DFT results

At the PET-OMat-S+D3(BJ) (machine-learned potential) level, Nd_La in LaCoH6 in R-3m, no. 166 (1 in 4) shows an energy of substitution of 0.3 eV.
At the PBEsol level, Ag_Ti in rock-salt titanium carbide in Fm-3m, no. 225 (1 in 16) shows an energy of substitution of 7.3 eV.
According to rev-vdW-DF2, Al_Pd in merenskyite (palladium ditelluride) (1 in 9) has an energy of substitution of -0.1 eV.
According to PET-OMat-S (machine-learned potential), Ir_Al in Ti2AlC MAX phase (1 in 8) has an energy of substitution of 0.2 eV.